pristine (100) surface of TiN, MoO2Cl2 adsorbed on a full inhibitor layer of isopropanol (bound by iPrOH → C3H7O* + ½ H2; 5.0 per nm²), less one molecule per cell,, 1.78 nm² supercell, gas pressure 10 Pa | transition-state theory on optB88-vdW//r2SCAN+rVV10 (remark: not checked against measurements; it binds more strongly between the inhibitors; with estimated vibrations) | log10 of the equilibrium fractional coverage by the intact molecule at 400 °C, ignoring reactions: -3.6
bare amorphous HfO2, tricarbonyl(2,3-dimethylbutadiene)ruthenium adsorbed, 1.19 nm² cell, gas at 10 Pa | transition-state theory on optB88-vdW//r2SCAN+rVV10 (remark: not checked against measurements; one patch of a glass that a learned potential made) | log10 of the equilibrium fractional coverage by the intact molecule at 250 °C, ignoring reactions: -3.1